YNb2Ga2 (I4/mmm) by r²SCAN => states at the Fermi level per eV per atom of its element (Y 4d) 0.60, states at the Fermi level per eV per atom of its element (Nb 4d) 1.63, states at the Fermi level per eV per atom of its element (Ga 4s) 0.056, states at the Fermi level per eV per atom of its element (Ga 4p) 0.41
Sc5SiS5 (C2/m) by r²SCAN => states at the Fermi level per eV per atom of its element (Sc 3d) 0.37, states at the Fermi level per eV per atom of its element (Si 3p) 0.087, states at the Fermi level per eV per atom of its element (S 3p) 0.034
La2ScSi2 (Immm) by r²SCAN => states at the Fermi level per eV per atom of its element (La 5d) 0.68, states at the Fermi level per eV per atom of its element (La 4f) 0.057, states at the Fermi level per eV per atom of its element (Sc 3d) 0.65, states at the Fermi level per eV per atom of its element (Si 3p) 0.11
ScZrSb2 (R-3m) by r²SCAN+rVV10 => states at the Fermi level per eV per atom of its element (Sc 3d) 0.51, states at the Fermi level per eV per atom of its element (Zr 4d) 1.31, states at the Fermi level per eV per atom of its element (Sb 5s) 0.007, states at the Fermi level per eV per atom of its element (Sb 5p) 0.12
CaRu4P3 (P4/mmm) by r²SCAN => states at the Fermi level per eV per atom of its element (Ca 3d) 0.22, states at the Fermi level per eV per atom of its element (Ru 4d) 1.02, states at the Fermi level per eV per atom of its element (P 3p) 0.14
Ca2S (R-3m) by r²SCAN+rVV10 => states at the Fermi level per eV per atom of its element (Ca 3d) 0.42, states at the Fermi level per eV per atom of its element (S 3p) 0.011
V2WRu3 (P4/mmm) by r²SCAN => states at the Fermi level per eV per atom of its element (V 3d) 1.25, states at the Fermi level per eV per atom of its element (W 5d) 0.47, states at the Fermi level per eV per atom of its element (Ru 4d) 0.56
LaIrPtGa2 (P4/nmm) by r²SCAN => states at the Fermi level per eV per atom of its element (La 5d) 0.65, states at the Fermi level per eV per atom of its element (La 4f) 0.086, states at the Fermi level per eV per atom of its element (Ir 5d) 0.23, states at the Fermi level per eV per atom of its element (Pt 5d) 0.24, states at the Fermi level per eV per atom of its element (Ga 4s) 0.046, states at the Fermi level per eV per atom of its element (Ga 4p) 0.44
Ba6AuP2N (P21/c) by r²SCAN+rVV10 => states at the Fermi level per eV per atom of its element (Ba 5d) 0.20, states at the Fermi level per eV per atom of its element (Au 5d) 0.010, states at the Fermi level per eV per atom of its element (P 3p) 0.028, states at the Fermi level per eV per atom of its element (N 2p) 0.057
LaCuGe (I41md) by r²SCAN => states at the Fermi level per eV per atom of its element (La 5d) 1.06, states at the Fermi level per eV per atom of its element (La 4f) 0.089, states at the Fermi level per eV per atom of its element (Cu 3d) 0.13, states at the Fermi level per eV per atom of its element (Ge 4s) 0.008, states at the Fermi level per eV per atom of its element (Ge 4p) 0.41
Mg4Ag5Au (C2/m) by r²SCAN => states at the Fermi level per eV per atom of its element (Ag 4d) 0.029, states at the Fermi level per eV per atom of its element (Au 5d) 0.048
CaAg2In5 (Immm) by r²SCAN => states at the Fermi level per eV per atom of its element (Ca 3d) 0.23, states at the Fermi level per eV per atom of its element (Ag 4d) 0.045, states at the Fermi level per eV per atom of its element (In 5s) 0.11, states at the Fermi level per eV per atom of its element (In 5p) 0.30
YMgNi (Pmma) by r²SCAN => states at the Fermi level per eV per atom of its element (Y 4d) 0.98, states at the Fermi level per eV per atom of its element (Ni 3d) 0.37
TiSn2V2S6 (C2/m) by r²SCAN => states at the Fermi level per eV per atom of its element (Ti 3d) 0.19, states at the Fermi level per eV per atom of its element (Sn 5s) 0.061, states at the Fermi level per eV per atom of its element (Sn 5p) 0.22, states at the Fermi level per eV per atom of its element (V 3d) 0.71, states at the Fermi level per eV per atom of its element (S 3p) 0.091
NiIrCu2 (P4mm) by r²SCAN => states at the Fermi level per eV per atom of its element (Ni 3d) 0.59, states at the Fermi level per eV per atom of its element (Ir 5d) 0.84, states at the Fermi level per eV per atom of its element (Cu 3d) 0.12
Y4CoBi (P21/c) by r²SCAN => states at the Fermi level per eV per atom of its element (Y 4d) 0.42, states at the Fermi level per eV per atom of its element (Co 3d) 0.29, states at the Fermi level per eV per atom of its element (Bi 6s) 0.006, states at the Fermi level per eV per atom of its element (Bi 6p) 0.062
Ti4Mo2C3S3 (C2/c) by r²SCAN => states at the Fermi level per eV per atom of its element (Ti 3d) 0.50, states at the Fermi level per eV per atom of its element (Mo 4d) 0.62, states at the Fermi level per eV per atom of its element (C 2p) 0.054, states at the Fermi level per eV per atom of its element (S 3p) 0.084
SrCa14La (P4/mmm) by r²SCAN => states at the Fermi level per eV per atom of its element (Sr 4d) 1.09, states at the Fermi level per eV per atom of its element (Ca 3d) 0.64, states at the Fermi level per eV per atom of its element (La 5d) 1.17, states at the Fermi level per eV per atom of its element (La 4f) 0.075
Ni2Ta9S6 (P-62m) by r²SCAN => states at the Fermi level per eV per atom of its element (Ni 3d) 0.53, states at the Fermi level per eV per atom of its element (Ta 5d) 0.43, states at the Fermi level per eV per atom of its element (S 3p) 0.057
V3Ni2N (P4132) by r²SCAN => states at the Fermi level per eV per atom of its element (V 3d) 1.15, states at the Fermi level per eV per atom of its element (Ni 3d) 0.89, states at the Fermi level per eV per atom of its element (N 2p) 0.071
Sc2RhIrGa4 (Amm2) by r²SCAN => states at the Fermi level per eV per atom of its element (Sc 3d) 0.81, states at the Fermi level per eV per atom of its element (Rh 4d) 0.47, states at the Fermi level per eV per atom of its element (Ir 5d) 0.51, states at the Fermi level per eV per atom of its element (Ga 4s) 0.035, states at the Fermi level per eV per atom of its element (Ga 4p) 0.37
Y6RhIr5 (Cmmm) by r²SCAN => states at the Fermi level per eV per atom of its element (Y 4d) 0.13, states at the Fermi level per eV per atom of its element (Rh 4d) 0.45, states at the Fermi level per eV per atom of its element (Ir 5d) 0.29
CaY3Se4 (Cmmm) by r²SCAN => states at the Fermi level per eV per atom of its element (Ca 3d) 0.26, states at the Fermi level per eV per atom of its element (Y 4d) 0.88, states at the Fermi level per eV per atom of its element (Se 4p) 0.068
Ti2Ni2RhPtAl2 (P-4m2) by r²SCAN => states at the Fermi level per eV per atom of its element (Ti 3d) 0.47, states at the Fermi level per eV per atom of its element (Ni 3d) 0.47, states at the Fermi level per eV per atom of its element (Rh 4d) 0.29, states at the Fermi level per eV per atom of its element (Pt 5d) 0.16, states at the Fermi level per eV per atom of its element (Al 3p) 0.16
C10H4AgN2S8 (Pnnm) by r²SCAN+rVV10 => states at the Fermi level per eV per atom of its element (Ag 4d) 0.004, states at the Fermi level per eV per atom of its element (C 2p) 0.060, states at the Fermi level per eV per atom of its element (N 2p) 0.005, states at the Fermi level per eV per atom of its element (H 1s) 0.003, states at the Fermi level per eV per atom of its element (S 3p) 0.14
La6NiRu2Cl3 (C2/m) by r²SCAN+rVV10 => states at the Fermi level per eV per atom of its element (La 5d) 0.48, states at the Fermi level per eV per atom of its element (La 4f) 0.041, states at the Fermi level per eV per atom of its element (Ni 3d) 0.072, states at the Fermi level per eV per atom of its element (Ru 4d) 0.090, states at the Fermi level per eV per atom of its element (Cl 3p) 0.028
FePt3Ga (C2/c) by r²SCAN => states at the Fermi level per eV per atom of its element (Fe 3d) 0.61, states at the Fermi level per eV per atom of its element (Pt 5d) 0.31, states at the Fermi level per eV per atom of its element (Ga 4s) 0.046, states at the Fermi level per eV per atom of its element (Ga 4p) 0.21
Er6Ni2Sn (Immm) by r²SCAN => states at the Fermi level per eV per atom of its element (Er 5d) 0.82, states at the Fermi level per eV per atom of its element (Ni 3d) 0.34, states at the Fermi level per eV per atom of its element (Sn 5s) 0.032, states at the Fermi level per eV per atom of its element (Sn 5p) 0.22
BaIn6Bi2 (P4/mmm) by r²SCAN+rVV10 => states at the Fermi level per eV per atom of its element (Ba 5d) 0.32, states at the Fermi level per eV per atom of its element (In 5s) 0.13, states at the Fermi level per eV per atom of its element (In 5p) 0.30, states at the Fermi level per eV per atom of its element (Bi 6s) 0.047, states at the Fermi level per eV per atom of its element (Bi 6p) 0.43
In8SnBi2 (Immm) by r²SCAN => states at the Fermi level per eV per atom of its element (In 5s) 0.12, states at the Fermi level per eV per atom of its element (In 5p) 0.25, states at the Fermi level per eV per atom of its element (Sn 5s) 0.057, states at the Fermi level per eV per atom of its element (Sn 5p) 0.41, states at the Fermi level per eV per atom of its element (Bi 6s) 0.038, states at the Fermi level per eV per atom of its element (Bi 6p) 0.35
YTe5 (Cmcm) by r²SCAN+rVV10 => states at the Fermi level per eV per atom of its element (Y 4d) 0.16, states at the Fermi level per eV per atom of its element (Te 5s) 0.008, states at the Fermi level per eV per atom of its element (Te 5p) 0.29
LaMg5Ag2 (Immm) by r²SCAN => states at the Fermi level per eV per atom of its element (La 5d) 1.56, states at the Fermi level per eV per atom of its element (La 4f) 0.12, states at the Fermi level per eV per atom of its element (Ag 4d) 0.038